rutile SnO2 in P42/mnm, (100) surface, 9.5 Å film
functional: DFT (r2SCAN)
ionisation energy: 8.46 eV
measured: SnO2 (P42/mnm): ionisation energy 8.6 eV